| compound | symmetry | method | bulk resistivity at room temperature [μΩ cm] | measured |
|---|---|---|---|---|
| A15 IrNb3 | - | r2SCAN | 30 | - |
| YAlGe | Cmcm | r2SCAN | 18 | - |
| Al5Si | P4/mmm | r2SCAN | 5 | - |
| Y3As2Te | C2/m | r2SCAN | 21 | - |
| Hf2Zr2C3 | C2/c | r2SCAN | 22 | - |
| Ir3YP | I4mm | r2SCAN | 33 | - |
| Zr4BN | I-4m2 | r2SCAN | 57 | - |
| NbSmB4 | P6/mmm | PBEsol | 8 | - |
| Ir2La4I3 | P-3m1 | r2SCAN | 157 | - |
| Sc4TaN5 | Immm | r2SCAN | 46 | - |
| half-Heusler ZnNiSb | - | r2SCAN | 8 | - |
| rock-salt ThC | - | r2SCAN | 53 | resistivity 25 μΩ cm (298 K, 0.25% free carbon) |
| Zr3SbN | Cmcm | r2SCAN | 58 | - |
| MgNd5 | R32 | r2SCAN | 189 | - |
| PdTh2 | I4/mcm | r2SCAN | 51 | - |
| ZrHfCN | R3m | r2SCAN | 12 | - |